DFT results

| formula | symmetry | case | theory | remark | result |
|---|---|---|---|---|---|
| amorphous phase of InGaZnO4 (270 K/ps quench) | - | O atom (of a hydroxyl; neighbours Ga at 1.85 Å (which has 4 O), In at 2.21 Å (5 O); H at 0.967 Å; 0.97 Å from the defect) at interstitial H (charge +1; as a hydroxyl; nearest metals Ga at 2.5 Å, In at 2.7 Å, Zn at 3.0 Å, In at 3.2 Å and Ga at 3.6 Å) | r²SCAN with a full core hole | such values missed their lab check; a learned potential made the glass | chemical shift of the O K absorption edge onset vs. the same atom with the defect absent 2.55 eV; defect-induced shift of the same atom's O K-edge absorption centroid 1.02 eV |
| aqueous-phase silicon–nitrogen bond hydrolysis assisted by HF in silicon nitride modeled as the Si(NH2)3-NHSiH3 cluster | - | 3 extra explicit H2O, [etchant] = 1 M, associative pathway | r²SCAN-D4/SMD//B3LYP-D4 | this method missed its lab check | TS4 Gibbs energy ΔG referenced to the separate reactants at 25 °C (Si–N bond rupture) -19.9 kJ/mol; ΔG(separated reactants → product complex) at 25 °C -94.6 kJ/mol |
| gaseous CH3CH2SSiH2OSiH2OSiH2OH | - | - | ωB97X-D3(BJ) | - | μ 2.44 D |
| Nb(CH3)3Cl2* + Si* → Nb(CH3)3Cl* + SiCl* on Si-terminated NbSi2(10-12) | - | - | harmonic transition-state theory on optB88-vdW//rev-vdW-DF2 | the same calculation in rev-vdW-DF2 missed its lab check on barriers; the saddle has no imaginary mode on a rigid slab | base-10 logarithm of the per-site forward rate constant in s⁻¹ at 200 °C and unit coverages 5.6; base-10 logarithm of the per-site forward rate constant in s⁻¹ at 300 °C and unit coverages 6.8; base-10 logarithm of the per-site forward rate constant in s⁻¹ at 400 °C and unit coverages 7.6; log10 k_b (s⁻¹ per site, unit coverages) at 300 °C 2.4 |
| dissociative electron ionisation of an isolated ZnClBr molecule into ZnCl⁺, atomic bromine and 2 outgoing electrons | - | - | PBE0-D3(BJ)//ωB97X-D3(BJ) | not checked against measurements | thermochemical reaction threshold ΔE(0 K) 12.79 eV |
| CH2NH* → CH2N* + H* on Mo(110) | - | - | rev-vdW-DF2 | this method missed its lab check | E_a from the adsorbed reactant 0.99 eV; transition-state energy relative to the gas-phase reactant -1.67 eV |
| O vacancy with added N near the amorphous Al2O3/amorphous SiO2 interface | - | 1.2 Å into the a-Al2O3 from interface 1 | TASK | one site in one model; shallow levels aren't counted; includes a wider rearrangement of the stack | q(E_F = E_VBM), a-Al2O3 2 e; most stable charge state when E_F lies at the CBM of a-Al2O3 -1 e |
| HfO2(-111) (monoclinic, hydroxylated, terminal OH 2.3/nm², bridging OH 2.3/nm²) | - | band of the O-H stretch of weakly hydrogen-bonded OH bonded to Hf (one mode per cell) at the reacting site after the step Mo(CO)6 → Mo(CO)5* + CO, supercell cross-section 1.3 nm² | GGA-PBEsol | not checked against measurements; the product may have lower forms; rough, from few k-points | IR intensity per cell summed over both in-plane directions 13 km/mol |
| ordered Hf0.5Zr0.5O2 | Pc, monoclinic | substitutional Ge on the Hf site (GeHf), polar orthorhombic phase, Hf and Zr in alternate (001) planes, charge -1, spin 1/2, about C1 symmetry, nucleus: O with 1 Ge at 1.86 Å, 1 Hf at 2.14 Å and 1 Zr at 2.20 Å, 1.86 Å from the atom with the most spin | r²SCAN on HSE06 geometries | this charge is never the stable one | ¹⁷O quadrupole coupling constant -4.28 MHz; ∫(ρ↑ − ρ↓) dV over the atom's Voronoi cell 0.099 electrons |
| 4H-SiC | P6_3mc, hexagonal | O–P defect pair (O(i)–P(Si)), 4H polytype, charge 0, spin 1/2, on the hexagonal site of Si, about Cs symmetry, nucleus: Si with 4 C at 1.88 to 1.90 Å, 2.71 Å from the atom with the most spin, mean of 2 alike | PBEsol on HSE06 geometries | this charge is never the stable one | ∫(ρ↑ − ρ↓) dV over the atom's Voronoi cell 0.041 electrons |
| rupture of the silicon–oxygen bond of the low-k organosilicate model compound Si(CH3)3-OH by the HF2⁻ anion in an aqueous medium | - | 3 more waters included explicitly, 1 mol dm⁻³ etchant, proceeds directly with no adduct | ωB97M-V/SMD//B3LYP-D4 | this method missed its lab check | effective activation Gibbs energy at 25 °C (maximum rise above the lowest preceding minimum, reactants included) 77.4 kJ/mol; log10 of the reaction rate per bond in 1/s from the Eyring equation at 25 °C with 1 M etchant -0.8; decimal logarithm of the second-order Eyring rate coefficient per bond in dm³ mol⁻¹ s⁻¹ at 25 °C and infinite dilution -0.8 |
| third transition state in the aqueous cleavage of the Si-Si bond of SiH(OSiH3)(SiH3)-SiH3 (a cluster model of silicon's native oxide) by OH⁻ | - | 3 further explicit waters, etchant at 1 mol/L, associative path; at this point: H transfer | ωB97M-V/SMD//B3LYP-D4 | - | IAO charge on the central Si atom 1.18 e; IAO atomic charge on the departing Si atom -0.04 e |